DFT results

r2SCAN+rVV10 + harmonic transition-state theory on rescaled r2SCAN geometries and vibrations predicts that interstitial N (Nᵢ) diffusion in wolfram [Im-3m] (p(N₂) = 1 bar, dilute-solution approximation, compound formation neglected) (remark: the same calculation in r2SCAN missed its lab check on diffusivities) has a log10 P (permeability in atoms/m/s, T = 100 °C) of -12.7, a log10 P (permeability in atoms/m/s, T = 400 °C) of 1.0 and a log10 P (permeability in atoms/m/s, T = 800 °C) of 7.4.

PBEsol + harmonic transition-state theory on rescaled r2SCAN geometries and vibrations gives interstitial N (Nᵢ) diffusion in titanium trialuminide [I4/mmm] (direction of maximum diffusivity, lying in (001), in 1 bar NH₃ + 1 bar H₂, extrapolated from the dilute limit ignoring compound formation) (remark: not checked against measurements; beyond the dilute limit, so only a formal value) a log10 P (permeability in atoms/m/s, T = 100 °C) of 5.6, a log10 P (permeability in atoms/m/s, T = 400 °C) of 13.8 and a log10 P (permeability in atoms/m/s, T = 800 °C) of 17.8.

r2SCAN+rVV10 + harmonic transition-state theory on rescaled r2SCAN geometries and vibrations predicts that interstitial Cl (Clᵢ) diffusion in scandium trialuminide [Pm-3m] (p(Cl₂) = 1 bar, dilute-solution approximation, compound formation neglected) (remark: not checked against measurements) has a log10 P (permeability in atoms/m/s, T = 100 °C) of -32.6, a log10 P (permeability in atoms/m/s, T = 400 °C) of -10.0 and a log10 P (permeability in atoms/m/s, T = 800 °C) of 0.5.

RPBE + harmonic transition-state theory on rescaled r2SCAN geometries and vibrations gives interstitial C (Cᵢ) diffusion in metallic rhodium [Fm-3m] (P_CH₄ = P_H₂ = 1 bar, hypothetical dilute solution with compound formation suppressed) (remark: the same calculation in r2SCAN missed its lab check on diffusivities) a log10 P (permeability in atoms/m/s, T = 100 °C) of -18.2, a log10 P (permeability in atoms/m/s, T = 400 °C) of 2.3 and a log10 P (permeability in atoms/m/s, T = 800 °C) of 12.1.

PBEsol + harmonic transition-state theory on rescaled r2SCAN geometries and vibrations predicts that interstitial F (Fᵢ) diffusion in iridium [Fm-3m] (p(F₂) = 1 bar, dilute-solution approximation, compound formation neglected) (remark: not checked against measurements) has a log10 P (permeability in atoms/m/s, T = 100 °C) of -61.4, a log10 P (permeability in atoms/m/s, T = 400 °C) of -25.8 and a log10 P (permeability in atoms/m/s, T = 800 °C) of -9.3.

r2SCAN + harmonic transition-state theory gives F migration by the interstitial mechanism in Mo [Im-3m] (under 1 bar each of HF and H2, as if the solution stayed dilute and no compound formed) (remark: not checked against measurements) a log10 P (permeability in atoms/m/s, T = 100 °C) of -41.9, a log10 P (permeability in atoms/m/s, T = 400 °C) of -15.4 and a log10 P (permeability in atoms/m/s, T = 800 °C) of -3.1.

r2SCAN+rVV10 + harmonic transition-state theory on rescaled r2SCAN geometries and vibrations gives interstitial F (Fᵢ) diffusion in copper [Fm-3m] (p(F₂) = 1 bar, dilute-solution approximation, compound formation neglected) (remark: not checked against measurements) a log10 P (permeability in atoms/m/s, T = 100 °C) of 11.4, a log10 P (permeability in atoms/m/s, T = 400 °C) of 14.5 and a log10 P (permeability in atoms/m/s, T = 800 °C) of 15.9.

r2SCAN+rVV10 + harmonic transition-state theory on rescaled r2SCAN geometries and vibrations gives S migration by the interstitial mechanism in NiSi [Pnma] (at rest S takes a site of Ni and pushes that atom out, in the fastest direction, along [010], under 1 bar of S2, as if the solution stayed dilute and no compound formed) (remark: not checked against measurements; the small cell strains the saddle, raising its energy; the barrier within one plane is at rougher settings; one saddle of the network is mostly a move of host atoms, with an assumed prefactor; an unconverged hop may be higher; a lower path may have been missed) a log10 P (permeability in atoms/m/s, T = 100 °C) of -40.9, a log10 P (permeability in atoms/m/s, T = 400 °C) of -15.2 and a log10 P (permeability in atoms/m/s, T = 800 °C) of -3.2.